At the SCAN level, TiW2Mo2C5 in P3m1 shows a DOS within ~0.2 eV of E_F of 0.322 states/eV per atom, a spin polarization ratio near the Fermi energy of 24.67 % and a largest on-site spin moment of 0.457 Bohr magnetons.
According to DFT (PBEsol), ScCd2 in P6/mmm has a DOS within ~0.2 eV of E_F of 0.737 states/eV per atom, a mean Fermi velocity ⟨v_F⟩ of 4.865 10⁵ m/s, a polycrystalline shear modulus in the Voigt-Reuss-Hill approximation of 38.90 GPa, a Hill Young's modulus E_H of 99.12 GPa, a C11 of 149.7 GPa and a C12 of 53.55 GPa.
According to HSE06 hybrid DFT, Ti4CO in P2/m, #10 (on the lattice of Zr4CO) has a DOS within ~0.2 eV of E_F of 0.609 states/eV per atom.
At the rev-vdW-DF2 level, HfZrSe3Te in P3m1, #156 (+2% biaxial strain in the (0001) plane) shows a DOS within ~0.2 eV of E_F of 0.146 states/eV per atom, an energy relative to the unstrained structure of 7.469 meV/atom and an avg. in-plane stress (+ = tension) of 2.261 GPa.
At the DFT (PBEsol) level, intermetallic ScAgCuIn in F-43m, #216 shows a DOS within ~0.2 eV of E_F of 0.381 states/eV per atom and a mean Fermi velocity ⟨v_F⟩ of 5.987 10⁵ m/s.
According to mBEEF, intermetallic CoPdAg2In in P3m1, #156 has a DOS within ~0.2 eV of E_F of 0.474 states/eV per atom, a spin polarization ratio near the Fermi energy of -20.60 % and a largest on-site spin moment of 2.042 Bohr magnetons.
At the HSE03+SOC level, Zr4C3N in Cmmm, #65 shows a DOS within ~0.2 eV of E_F of 0.155 states/eV per atom.
At the N12 level, ordered Sn0.375Ge0.625 in Cm, #8 (+3% biaxial strain in the (001) plane, other dimensions held) shows a DOS within ~0.2 eV of E_F of 0.073 states/eV per atom.
According to DFT (PBEsol), famatinite (Cu3SbS4) has a DOS within ~0.2 eV of E_F of 0.267 states/eV per atom.
At the HSE06 hybrid DFT level, intermetallic Ag2Au in I4/mmm, #139 (+3% biaxial strain in the (001) plane, other dimensions held) shows a DOS within ~0.2 eV of E_F of 0.225 states/eV per atom, a mean Fermi velocity ⟨v_F⟩ of 13.07 10⁵ m/s, an energy relative to the unstrained structure of 20.25 meV/atom and an avg. in-plane stress (+ = tension) of 5.666 GPa.
According to N12, intermetallic BaPt3Ga4 in P4/mmm, #123 has a DOS within ~0.2 eV of E_F of 0.457 states/eV per atom.
According to AM05, intermetallic Ni8Sn in I4/mmm, #139 has a DOS within ~0.2 eV of E_F of 1.489 states/eV per atom, a spin polarization ratio near the Fermi energy of -55.14 % and a largest on-site spin moment of 0.376 Bohr magnetons.
According to rVV10, tin copper oxide (Sn3CuO4) in Amm2, #38 has a DOS within ~0.2 eV of E_F of 0.204 states/eV per atom, a polycrystalline shear modulus in the Voigt-Reuss-Hill approximation of 21.23 GPa, a Hill Young's modulus E_H of 53.09 GPa and a Poisson's ratio from the Hill-averaged bulk and shear moduli of 0.251.
According to LDA (VWN), intermetallic NiCu3In2 in P-3m1, #164 (-1.2% biaxial strain in the (10-10) plane) has a DOS within ~0.2 eV of E_F of 0.326 states/eV per atom.
According to r2SCAN+D3(BJ)-ATM, Zr4AgAl3 in I4/mmm has a DOS within ~0.2 eV of E_F of 0.776 states/eV per atom.
At the OFR2 level, SrMgAg2Zn2 in P-3m1 shows a DOS within ~0.2 eV of E_F of 0.410 states/eV per atom.
At the optB86b-vdW+SOC level, zirconium chromium nitride (Zr2CrN) in R-3m, #166 shows a DOS within ~0.2 eV of E_F of 1.111 states/eV per atom, a largest on-site spin moment of 3.217 Bohr magnetons and a maximum absolute local orbital moment of 0.027 Bohr magnetons.
At the HSE06 hybrid DFT level, V4PdZn in P4/mmm (on the lattice of V4NiZn) shows a DOS within ~0.2 eV of E_F of 0.642 states/eV per atom.
According to optPBE-vdW, Sc2SbTe in P-6m2, #187 has a DOS within ~0.2 eV of E_F of 0.515 states/eV per atom and a mean Fermi velocity ⟨v_F⟩ of 4.023 10⁵ m/s.
According to DFT-LDA, intermetallic YAgIn5 in P4/mmm, #123 has a DOS within ~0.2 eV of E_F of 0.428 states/eV per atom.
According to DFT (PBEsol), niobium zirconium carbide (NbZr3C4) in Pmmm, #47 has a DOS within ~0.2 eV of E_F of 0.239 states/eV per atom, a polycrystalline shear modulus in the Voigt-Reuss-Hill approximation of 187.3 GPa, a Hill Young's modulus E_H of 452.1 GPa, a Poisson's ratio from the Hill-averaged bulk and shear moduli of 0.207, a longitudinal sound velocity v_l (polycrystalline) of 8.491 km/s and a shear sound speed (polycrystalline) of 5.161 km/s.
At the HSE06 hybrid DFT level, indium antimonide (InSb) in I4_1/amd, #141 (remark: doubtful: it relaxed to a cell whose proportions differ from the given one's by over 8%) shows a DOS within ~0.2 eV of E_F of 0.413 states/eV per atom and a mean Fermi velocity ⟨v_F⟩ of 12.89 10⁵ m/s.
According to MS2, intermetallic CuIn in P6_3/mmc, #194 has a DOS within ~0.2 eV of E_F of 0.448 states/eV per atom and a mean Fermi velocity ⟨v_F⟩ of 10.06 10⁵ m/s.
At the BLYP level, intermetallic Ni4GaAlSn2 in Pmmm, #47 shows a DOS within ~0.2 eV of E_F of 0.294 states/eV per atom.